Computed values

When Mg3GeSe4 (space group I-42m) is calculated with SevenNet-0 (machine-learned potential), the volume is 28.3 Å³/atom.